Calculated properties

| Formula | Symmetry | System | Functional | Remark | Electron work function [eV] |
|---|---|---|---|---|---|
| Y3Fe2B2N3 | I4/mmm | (100) surface, 5.1 Å film | r²SCAN | doubtful | 3.31 |
| V-Mn-Ru-Co compound VMnRuCo | F-43m | (110) slab, 8.2 Å thick film | TM | doubtful | 4.83 |
| CeCoSb2 | P4/nmm | (101) surface, 11.8 Å film | GGA-PBEsol | - | 4.38 |
| Ru2Rh3Pt4 | C2/m | (100) surface, 16.4 Å film | GGA-PBEsol | - | 5.16 |
| niobium tungsten boride (NbWB) | Cmcm | (100) slab, 8.1 Å thick film | r²SCAN | - | 4.19 |
| Nb5IrRh4 | P4/mmm | (101) surface, 11.2 Å film | HISS | - | 4.00 |
| barium lanthanum aluminum germanide (BaLaAl2Ge2) | P-3m1 | (11-20) slab, 6.4 Å thick film | HSE06 | - | 3.59 |
| indium aluminum antimonide (In2AlSb3) | Pmmn | (100) slab, 5.0 Å thick film | LDA | - | 4.62 |
| Hf-Mn-Ir-Rh compound HfMnIrRh | F-43m | (110) slab, 4.4 Å thick film | PBEsol+SOC | - | 4.24 |
| rubidium sodium gold antimonide (Rb3Na2AuSb2) | R-3m | (10-10) slab, 8.3 Å thick film | r2SCAN+D4 | - | 2.63 |
| Zr-Ag compound ZrAg2 | I4/mmm | (100) slab, 7.0 Å thick film | HSEsol | - | 3.72 |
| PtIn2 | - | (101) film, about 11 Å thick, with Ga for the outermost In | HSE12 | - | 4.41 |